Calculated properties

r2SCAN gives TiSiS (space group I4/mmm) (remark: the magnetic order is undecided) a largest local moment of 0.22 Bohr magnetons, a saturation magnetic polarisation J$_{s}$ of 0.06 T and a ferromagnetic stabilization energy relative to the lowest competing magnetic order of 1 meV per magnetic atom.
r2SCAN+D4 gives 3R-TaSe$_{2}$ a largest local moment of 0.40 Bohr magnetons, a saturation magnetic polarisation J$_{s}$ of 0.00 T and a ferromagnetic stabilization energy relative to the lowest competing magnetic order of -29 meV per magnetic atom.
r2SCAN predicts that Ni$_{3}$La$_{4}$O$_{10}$ (space group Cmce) (remark: the magnetic order is undecided) has a largest local moment of 1.30 Bohr magnetons, a saturation magnetic polarisation J$_{s}$ of 0.23 T, an absolute spin polarisation at the Fermi level of 100 % and a ferromagnetic stabilization energy relative to the lowest competing magnetic order of 0.0 meV per magnetic atom.
r2SCAN+U+rVV10 gives KNi2TiO3(AsO4) (space group R-3) a largest local moment of 1.71 Bohr magnetons, a saturation magnetic polarisation J$_{s}$ of 0.00 T and a ferromagnetic stabilization energy relative to the lowest competing magnetic order of -1 meV per magnetic atom.